Calculated properties

r2SCAN gives ordered Mg<sub>1.5</sub>Zn<sub>3.5</sub>Ga (R-3m) a Drude plasma frequency of 6.11 eV, an rms electron group velocity at E<sub>F</sub> of 9.29 ×10⁵ m/s, an electrical resistivity times electron MFP of 13.1 ×10⁻¹⁶ Ω m², a minimum unscreened plasma frequency of 5.75 eV, a highest plasma frequency ω<sub>p</sub> in any direction of 6.28 eV and a ρλ product along the best axis of 12.8 ×10⁻¹⁶ Ω m². r2SCAN predicts that La<sub>3</sub>Ni<sub>2</sub>Zn<sub>4</sub> (C2/m) has a V/N of 21 Å³/atom.